First-principles data

With LC-ωPBE-D3(BJ)/SMD//B3LYP-D4 with no outer waters, we obtain for the aqueous conversion of [BiF3(H2O)2] (distorted square pyramidal, singlet) to [BiF3] (trigonal pyramidal, singlet) (balanced by liquid water) (remark: not checked against measurements) a standard Gibbs energy difference (products − reactants) at 25 °C of -5.5 kJ mol⁻¹.

Calculations on tetrakis(dimethylamido)hafnium adsorbed on a full inhibitor layer of acetic acid (bound by AcOH + OH* → C2H3O2* + H2O; 6.7 per nm²) on amorphous HfO2 with 6.7 OH per nm² (1.19 nm² cell) with ωB97M-V//r2SCAN+rVV10 (remark: not checked against measurements; one patch of a glass that a learned potential made) yield an E<sub>ads</sub> of the molecule (negative = bound) of -1.14 eV.

Calculations on interstitial N in rutile SnO2 (space group P42/mnm) (in the growth that favours it most, with chemical potentials relative to the elements of -1.03 eV for N) with r2SCAN with HSE06 band edges (remark: a lower state may be missing; an unsure finite-size correction; not checked against measurements) yield a defect formation energy at the valence band maximum (q = +3) of 2.04 eV.

Calculations on La-doped polar orthorhombic HfO<sub>2</sub> (Pca2₁) with La on 6.25% of cation sites and charge-compensating vacancies on 1.56% of O sites ((001) film at -3% biaxial strain, one quasi-random Hf30La2O63 cell) with r2SCAN+rVV10 yield a cell volume per cation of 32.49 Å^3, a ⟨δ<sub>polar</sub>⟩ of the anions from fluorite sites of 0.309 Å and a mean biaxial stress (tension positive) of -13.9 GPa.

With DFT (r2SCAN), we obtain for a struck As lattice atom in GaAs (space group F-43m) (bonded to 4 Ga, 144-atom cell at 0 K, kicked along [0.75 0.4 1], 54° from pointing at a bonded neighbour, on a line that passes 1.3 Å from the As atom 3.8 Å ahead, one trajectory after a recoil of 14.3 eV) (remark: not checked against measurements) a max. PE over trajectory frames (perfect lattice taken as zero) of 12.24 eV.

Calculations on Ru(CH3)Cl(CO)3 adsorbed on Ru(0001) with rev-vdW-DF2 yield a length of the Ru–Cl bond in the adsorbed state of 2.54 Å.

Calculations on NH on Se's site in free-standing monolayer 1T-PtSe2 with rev-vdW-DF2 (remark: not checked against measurements) yield a formation energy when neutral (from N2 gas, H2 gas and solid Se) of 1.24 eV.

With HSE06+rVV10 on r2SCAN+rVV10 geometries, we obtain for one Ti atom on free-standing monolayer 1T-HfS2 with one S vacancy in the upper face (where it lands from above, in a periodic sheet of 47 atoms) an energy of the highest occupied state referenced to the atom-side vacuum level of -4.79 eV and an energy of the lowest unoccupied state referenced to the atom-side vacuum level of -4.43 eV.